[DFT-LDA] PtGe2 [Fm-3m]: density of states N(E) averaged over approximately EF ± 0.4 eV = 0.447 states/eV per atom
[HSE06+D3] monoclinic InSH [Pm]: average volume per atom = 22.6 Å³ per atom
[HSE] tetragonal CaSrF4 [P4/nmm], superlattice with 2/2 periodicity: average volume per atom = 15.0 Å³ per atom
[HSE] monoclinic Ta2YLaO8 [P2], superlattice with 1/1 periodicity: ΔEf = -3.41 eV/atom
[vdW-DF-cx] rhombohedral Pt3Ni3Mo2 [R-3m], superlattice with 1/1 periodicity (remark: doubtful): largest local magnetic moment (spin contribution) = 0.647 Bohr magnetons
[GGA-PBEsol] cubic Co4NbLu [F-43m]: ΔEf = -0.19 eV/atom
[r²SCAN] tetragonal MgAs2 [I4122]: effective mass of electrons = 0.16 m₀
[MACE-MPA-0 (machine-learned potential)] tetragonal AlPdNi [P4/mbm], superlattice with 1/1 periodicity: average volume per atom = 13.9 Å³ per atom